Calculated properties

bare cubic TaN(100), distorted, surface N atom (bonded to 5 Ta, and to W of the adsorbate; 0.5 Å below the adsorbate-free surface's top heavy atom) beside reacted W(NtBu)2(NMe2)2 (split into C10H24N3W (on N and Ta) and C2H6N (on Ta)), coverage 0.65 per nm² by r2SCAN ΔSCF on r2SCAN+rVV10 geometries (remark: its lab check passed, but had no case like this; the thin slab distorts; the surface is metastable, as it has a lower form; the slab is probably too thin, so it may be 0.4 eV off; other products may be lower) → binding energy of the N 1s photoemission line (zero at the Fermi level, calibrated using one measured line) 398.33 eV, N 1s core-level shift with respect to the substrate line -0.09 eV, N 1s initial-state shift vs. the substrate line -0.23 eV, screening component of the substrate-referenced nitrogen 1s binding-energy shift 0.14 eV
amorphous indium gallium zinc oxide with an atomic ratio of In:Ga:Zn = 3:1:1, O atom (bonded to 4 In; 3.69 Å from the defect) at an O vacancy (charge +2; the missing O was bonded to 4 In; nearest metals In at 2.2 Å, In at 2.6 Å, In at 2.7 Å, In at 3.1 Å and In at 3.6 Å) by LAK on r2SCAN geometries (remark: such values missed their lab check; a learned potential made the glass) → ¹⁷O quadrupolar coupling constant C_Q -1.62 MHz
Si, substitutional Se paired with an interstitial Cl atom (Se_{Si}–Cl_{i}), 0 charge state, S = 1/2, symmetry close to Cs by DD-PBE0 on HSE06 geometries (remark: probably depends on the cell's size; sensitive to the k-mesh) → total net spin on chlorine atoms 0.02 electrons, total net spin on selenium atoms 0.04 electrons, total net spin on silicon atoms 0.95 electrons
cubic Ta in Im-3m, random distribution of interstitial fluorine, 12.0 defects per 100 lattice sites, static lattice, directionally averaged by LDA + Kubo-Greenwood on PBEsol geometries (remark: not checked against measurements; not fully relaxed) → residual resistivity ρ0 71.1 micro-ohm cm, concentration-normalised residual resistivity of the defects 5.9 μΩ cm per % of sites
α-cristobalite SiO2(101) at a hydroxyl coverage of 4.9 nm⁻² (one OH per silanol Si), reaction O-H* + GeCl4 + NMe3 → O-GeCl3* + NMe3·HCl (first ligand exchange), 1.63 nm² supercell by HSE06-D3(BJ)//r2SCAN+rVV10 (remark: r2SCAN+rVV10 missed its lab check on barriers) → activation energy from the adsorbed state 0.62 eV, relative energy of the TS (separated reactants = 0) -0.84 eV, reverse barrier from an intermediate 1.13 eV, overall ΔE‡ including the desorption step (greatest rise from any state to any that follows it) 1.34 eV
SiCl4 adsorbed on Si-terminated tetragonal WSi2(112) precovered with 14.5 F per nm², 1.24 nm² cell by rev-vdW-DF2 (remark: this method missed its lab check on clean surfaces; the surface itself rearranges; the layer rearranges into a lower form than its reference; the layer has a lower arrangement that the search missed; may include a further rebuilding of the surface) → adsorption energy (negative values indicate binding) -0.35 eV, adsorption energy difference from the bare surface (positive if weaker) 0.06 eV
substitutional Rh at a lattice site 0.8 Å below the stepped Ru(10-15) surface by BEEF-vdW on rescaled rev-vdW-DF2 geometries (remark: the same calculation in rev-vdW-DF2 missed its lab check on pure metals) → Rh-for-Ru substitution energy vs. solid rhodium and ruthenium -0.23 eV, energy change on moving the impurity to this site from an equivalent site 3.9 Å below the surface -0.23 eV
HfZrO4 in Pc, N on O's site next to N on O's site, polar orthorhombic phase, Hf and Zr in alternate (001) planes, charge +3, spin 1/2, on the O site with 2 Hf and 1 Zr at a mean 2.11 Å and the O site with 2 Hf and 2 Zr at a mean 2.19 Å, about C1 symmetry, nucleus: O with 2 Zr at 2.14 to 2.31 Å and 2 Hf at 2.19 Å, 4.39 Å from the atom with the most spin by DD-PBE0 on HSE06 geometries → ¹⁷O A_iso -2.85 MHz, axial component of the ¹⁷O hyperfine tensor, (A∥ − A_iso)/2 -1.23 MHz, ¹⁷O CQ -0.68 MHz, net unpaired spin inside the atomic Voronoi polyhedron 0.007 electrons
amorphous gallium zinc oxide with an atomic Ga:Zn ratio of 2:1, O atom (bonded to 1 Ga and 2 Zn; 2.96 Å from the defect) at interstitial H (charge -1; as a hydroxyl; nearest metals Ga at 2.5 Å, Zn at 2.6 Å, Ga at 2.7 Å, Zn at 2.7 Å and Zn at 2.9 Å) by DFT-r2SCAN (remark: such values missed their lab check; a learned potential made the glass; metals trap two of the electrons; includes a lasting rearrangement of the glass) → ¹⁷O quadrupolar coupling constant C_Q 4.86 MHz, asymmetry parameter η of the electric field gradient tensor 0.59
amorphous indium gallium oxide with an atomic In:Ga ratio of 1:5, O atom (bonded to 3 Ga; 3.74 Å from the defect) at interstitial H (charge +1; as a hydroxyl; nearest metals Ga at 2.4 Å, Ga at 2.5 Å, In at 2.5 Å, Ga at 2.7 Å and Ga at 3.3 Å) by DFT-r2SCAN (remark: such values missed their lab check; a learned potential made the glass) → ¹⁷O quadrupolar coupling constant C_Q 6.56 MHz, asymmetry parameter η of the electric field gradient tensor 0.34
H-MoTe2 monolayer on polar monolayer Ga2Te3 with the α-In2Se3 structure, 2×2 on √3×√3 cells, rotated by 30°, the polar layer strained to fit, the polar layer's dipole away from H-MoTe2, which lies on its sixfold side by r2SCAN+rVV10 (remark: not checked against measurements) → valence band offset (H-MoTe2's edge minus the polar layer's) 0.197 eV, valence band edge of H-MoTe2 relative to the vacuum below the polar layer -4.297 eV, conduction band offset (H-MoTe2's edge minus the polar layer's) 1.030 eV, conduction band edge of H-MoTe2 relative to the vacuum below the polar layer -3.094 eV
cubic W in Im-3m, (322) surface plane, stepped surface with (211) terraces, unreconstructed by r2SCAN+rVV10 on rescaled PBEsol geometries (remark: not checked against measurements; run without spin, though a magnetic state lies lower) → WF 4.29 eV [experiment: W (Im-3m): work function 4.5 eV (bulk metal)]
orthorhombic hafnium oxide HfO2 in Pca21, Y at the Hf position paired with an O vacancy (Y_{Hf}–V_{O}), charge +2, spin 1/2, on the O site with 3 Hf at a mean 2.10 Å, about C1 symmetry, nucleus: O with 2 Hf at 2.11 to 2.13 Å, 1 O at 2.30 Å and 1 Y at 2.34 Å, with the most spin by DD-PBE0 on HSE06 geometries (remark: the electron may be partly the host's own) → ¹⁷O A_iso -51.9 MHz, axial component of the ¹⁷O hyperfine tensor, (A∥ − A_iso)/2 -89.3 MHz, ¹⁷O CQ -9.33 MHz, net unpaired spin inside the atomic Voronoi polyhedron 0.567 electrons
the reaction SiOCH(CH3)2* → CH3CH(CH3)O* + Si* on Si/Ti-terminated C54-TiSi2(131) (axes a < b < c) by harmonic transition-state theory on RPBE//rev-vdW-DF2 → log10 of the forward rate constant in s⁻¹ at 200 °C 12.2, log10 of the forward rate constant in s⁻¹ at 300 °C 12.4, log10 of the forward rate constant in s⁻¹ at 400 °C 12.5, log10 of the reverse rate coefficient in s⁻¹ per surface site at 300 °C, for unit coverages of the reacting species 6.6
amorphous Al2O3 bearing OH, in a rearranged configuration, recoil ejection of H2O from the surface, 1.11 nm² cell, 0 K, initial velocity along the outward normal given to the whole H2O unit, which is anchored by 1 O-Al bond and whose O sits 1.98 Å below the top atom by r2SCAN+rVV10 on r2SCAN geometries (remark: not checked against measurements; a learned potential made the glass) → energy required to fully detach neutral H2O without re-optimisation of either fragment 2.01 eV
reaction Ir(MeCp)(cod)* → Ir(MeCp)* + cod* on Ir(111) precovered with 5.6 NH per nm², 1.61 nm² cell, cod: 1,5-cyclooctadiene by r2SCAN+rVV10//rev-vdW-DF2 (remark: the same calculation in rev-vdW-DF2 missed its lab check on clean surfaces' barriers; the layer has a lower arrangement that the search missed; the search may have missed a lower arrangement of the layer; the path may rise further; only an estimate, as no saddle converged) → intrinsic activation energy of the surface step, from the adsorbed reactant 2.33 eV, transition-state level on the energy profile, with the gas-phase reactant as zero 0.99 eV
beta-Si3N4, interstitial Ir atom (Ir_{i}), charge 0, spin 1/2, about C1 symmetry, nucleus: Si with 4 N at 1.72 to 1.74 Å, 3.54 Å from the atom with the most spin by r2SCAN on HSE06 geometries → net unpaired spin inside the atomic Voronoi polyhedron 0.009 electrons
orthorhombic TaIr intermetallic in Pmma by DFT-HSE06 (remark: not checked against measurements; the lattice has imaginary phonons at 295 K in one or more functionals) → ballistic conductance per unit area across the (001) plane 0.709 ×10¹⁵ S/m², ballistic conductance per unit area across the (100) plane 0.611 ×10¹⁵ S/m², ballistic conductance per unit area across the (010) plane 0.955 ×10¹⁵ S/m², ballistic conductance per unit area across the (110) plane 0.953 ×10¹⁵ S/m², ballistic conductance per unit area across the (101) plane 0.709 ×10¹⁵ S/m², ballistic conductance per unit area across the (011) plane 0.957 ×10¹⁵ S/m²
gas-phase insertion MoH2(EtCp)2 + SiF2 → MoH(SiHF2)(EtCp)2 by transition-state theory with Eckart tunneling on PBE0-D3(BJ)//ωB97X-D3(BJ) (remark: the same calculation in ωB97M-V missed its lab check on rates; part of the path wasn't followed, so the barrier may be higher; may be far slower at low pressure) → log10 of the high-pressure-limit rate constant (cm³ molecule⁻¹ s⁻¹) at 100 °C -16.5, log10 of the high-pressure-limit rate constant (cm³ molecule⁻¹ s⁻¹) at 200 °C -16.2, log10 of the high-pressure-limit rate constant (cm³ molecule⁻¹ s⁻¹) at 300 °C -16.0, log10 of the high-pressure-limit rate constant (cm³ molecule⁻¹ s⁻¹) at 400 °C -15.8
amorphous indium gallium oxide with an atomic In:Ga ratio of 1:1, O atom (neighbours Ga at 1.84 Å (which has 4 O), Ga at 1.86 Å (4 O), In at 2.16 Å (5 O); 3.61 Å from the defect) at an O vacancy (charge +2; the missing O was bonded to 1 In and 2 Ga; nearest metals Ga at 1.8 Å, In at 1.9 Å, Ga at 2.9 Å, Ga at 3.2 Å and In at 3.7 Å) by HSE06 on r2SCAN geometries (remark: such values missed their lab check; a learned potential made the glass; the sign means little, as η is near 1) → ¹⁷O quadrupolar coupling constant C_Q 5.38 MHz, asymmetry parameter η of the electric field gradient tensor 0.84
gaseous SiMe3(CH2Ph), name: (benzyl)trimethylsilane by binary-encounter-Bethe (BEB) theory on G0W0 levels//ωB97X-D3(BJ) (remark: not checked against measurements) → total ionisation cross section σ_ion for 10 eV electrons 0.474 Å², total ionisation cross section σ_ion for 12 eV electrons 1.62 Å², total ionisation cross section σ_ion for 15 eV electrons 4.85 Å², total ionisation cross section σ_ion for 20 eV electrons 11.9 Å², total ionisation cross section σ_ion for 30 eV electrons 21.7 Å², total ionisation cross section σ_ion for 50 eV electrons 29.2 Å²
clean monoclinic ZrO2(-111) surface, C atom (in C6H18N3Zr; bonded to 3 H and N; C-N 1.47 Å; one of 5 alike) of reacted Zr(NMe2)4 (split into C6H18N3Zr (on O and Zr) and C2H6N (on Zr)), 0.75 nm⁻² coverage by PBEsol ΔSCF on r2SCAN+rVV10 geometries (remark: not checked against measurements; other products may be lower) → C 1s chemical shift relative to C bonded to 3 H and N in gaseous tetrakis(dimethylamido)zirconium, averaged over 8 such atoms -0.34 eV
clean Ag(100) surface, recoil ejection of Ag from the surface, primary knock-on atom: outermost Ag with 8 Ag–Ag bonds to the surface, 3.781 eV along the outward normal, 1.33 nm² simulation cell, 0 K, one trajectory by r2SCAN molecular dynamics → atomic-sphere-projected spin magnetic moment of the silver at 204.38 fs into the trajectory 0.00 Bohr magnetons, atomic-sphere-projected spin magnetic moment of the silver at 264.38 fs into the trajectory 0.29 Bohr magnetons
amorphous indium zinc oxide with an atomic In:Zn ratio of 1:1, Zn atom (bonded to 5 O; 3.93 Å from the defect) at interstitial H (charge -1; as H on metal; nearest metals Zn at 1.6 Å, In at 2.0 Å, Zn at 2.4 Å, Zn at 2.7 Å and Zn at 3.1 Å) by DFT-r2SCAN (remark: such values missed their lab check; a learned potential made the glass; usually not the lowest form at this charge; includes a lasting rearrangement of the glass) → electric quadrupole interaction constant C_Q(⁶⁷Zn) 30.2 MHz, asymmetry parameter η of the electric field gradient tensor 0.86
beta-Ga2O3 in C2/m, Hf at the Ga position paired with a Ga vacancy (Hf_{Ga}–V_{Ga}), 4-fold O-coordinated Ga site (mean distance 1.84 Å) and 4-fold O-coordinated Ga site (mean distance 1.84 Å), total magnetic moment 1 μB for q = -1 and 0 μB for q = -2, metastable configuration for q = -2 by DFT-r2SCAN (remark: it has rearranged away from the named sites; one charge is never the lowest (negative U)) → ΔQ (-1/-2) 2.54 amu^½ Å, maximum atomic displacement between charge states -1 and -2 0.17 angstrom
a Si vacancy near the interface of Si2N2O on Si(001), 2.1 Å into the Si from interface 2, at a site bonded to 4 Si by DFT-r2SCAN (remark: one site in one model; shallow levels aren't counted) → Fermi-level-independent charge state within the band gap of Si 0.00 e
amorphous gallium zinc oxide with an atomic Ga:Zn ratio of 1:2, Ga atom (bonded to 4 O at 1.79 to 1.90 Å), quenched structure 6, no defects by LAK on r2SCAN geometries (remark: such values missed their lab check; a learned potential made the glass) → quadrupole interaction constant C_Q of the ⁷¹Ga nucleus -19.6 MHz
V_O near the a-La2O3/a-HfO2 interface, distance to interface 1 = 1.3 Å, in a-HfO2, nearest neighbors 3 × Hf, 1 × La by DFT-r2SCAN (remark: one site in one model; not converged with the cell's size; the same calculation in HSE06 missed its lab check) → Hubbard U of the defect level, U_eff, with q = -1 as the middle charge state 0.06 eV
Si30B8O72 model of borosilicate glass with four B for every 15 Si, reaction Si-O + HCl → Si-Cl + H-O of one molecule with one Si-O bond, for one 1.62 Å Si–O bond chosen for its low-energy transition state, attacked Si coordinated by 4 O, leaving O by 2 Si, Si–O–Si angle 127° by r2SCAN+rVV10 (remark: this method missed its lab check on reaction energies; the glass is a bond-switching model) → ΔG of reaction at 25 °C, 1 bar per gas 1.19 eV, ΔG of reaction at 400 °C, 1 bar per gas 1.76 eV, ΔG of reaction at 900 °C, 1 bar per gas 2.49 eV
MoP in P-6m2, Cr migration by the vacancy mechanism, on Mo's site, paired with a vacancy of Mo by DFT-r2SCAN (remark: this method missed its lab check) → extrinsic diffusion activation energy (fixed vacancy concentration) 3.87 eV
low-density amorphous InGaZnO4 (4.75 g/cm³), Zn atom (neighbours O at 1.90, 1.93 and 1.97 Å; H at 1.82 Å; nearest metal Zn at 2.80 Å; 1.82 Å from the defect) at an O vacancy holding two H (charge 0; as two H on metals; the missing O was bonded to 1 In and 3 Zn; nearest metals Zn at 1.8 Å, In at 1.9 Å, Zn at 2.0 Å, Zn at 3.2 Å and Zn at 3.2 Å) by r2SCAN ΔSCF (remark: not checked against measurements; a learned potential made the glass; includes a lasting rearrangement of the glass) → XPS chemical shift ΔEb of the Zn 2p level relative to its mean in the defect-free film 0.15 eV
reaction Rh(cod)(Cp)* + O* → Rh(cod)* + cyclo[CH(O)CHCHCHCH]* on Rh(100), cod: 1,5-cyclooctadiene by harmonic transition-state theory on r2SCAN+rVV10//rev-vdW-DF2 (remark: the same calculation in rev-vdW-DF2 missed its lab check on barriers; the path may rise further; the barrier may be too low, as DFT didn't follow the whole path; only an estimate, as no saddle converged) → log10 k_fwd (s⁻¹ per site, unit coverages) at 200 °C 6.0, log10 k_fwd (s⁻¹ per site, unit coverages) at 300 °C 7.1, log10 k_fwd (s⁻¹ per site, unit coverages) at 400 °C 7.9, log10 of the reverse rate coefficient in s⁻¹ per surface site at 300 °C, for unit coverages of the reacting species -7.0